Formula; Space group; Method; Remark; Electron effective mass [m_0]
strontium palladium fluoride SrPdF₆; R-3m; rev-vdW-DF2; doubtful; 1.60
barium aluminum oxide Ba₂Al₂O₅; C2/m; r²SCAN+D3(BJ)-ATM; -; 0.77
ScSbTi₄O₁₁; Cm; optPBE-vdW; doubtful; 1.52
CsTlInNbTe₄; I222; DFT-LDA; -; 0.84
CsIBr2; R-3m; HSEsol; -; 0.67
LiTaRuSi; F-43m; DFT (PBEsol); -; 0.34
sodium calcium cobalt hydride NaCaCoH₆; F-43m; DFT (PBEsol); -; 0.66
francium cesium iodide FrCs₃I₄; Cmmm; DFT (r2SCAN); -; 0.35
Ca₂MnTeO₆; Fm-3m; DFT (r2SCAN); not the ground state; 0.35
ordered Mg₀.₅Cd₀.₂₅Zn₀.₂₅Se; Pmm2; r²SCAN+D3(BJ)-ATM; -; 0.17
KHI₂; I4/mcm; r²SCAN+D3(BJ); -; 0.75
Al₂STe₂; Imm2; hybrid DFT (HSE06); -; 0.35
BeHg₃Te₃S; R3m; DFT (r2SCAN); -; 0.07
Rb₂AuBi intermetallic; Cmcm; r²SCAN+SOC; -; 0.25
CsAuZnTeSe; C2/m; r²SCAN+D4; -; 0.33
LiSbSe2; R-3m; DFT (PBEsol); -; 0.17
AuGaSeS; C2; DFT (PBEsol); -; 0.67
LaYSc₂Ge₂O₁₀; C2; DFT (PBEsol); -; 0.46
ordered ZnS₀.₈Se₀.₂; Cm; DFT (r2SCAN); -; 0.18
ordered In₀.₅Ga₀.₅BN₂; I-42m; HLE17; -; 0.28
Ac₄N₂SeO₂; C2/m; TM; -; 0.46
indium aluminum antimonide In₂Al₅Sb₇; R3m; hybrid DFT (HSE06); -; 0.18
Mg3BeSe2Te2; R3m; DFT (r2SCAN); -; 0.22
cesium iridium selenide CsIrSe₂; R3m; MGGAC; -; 0.45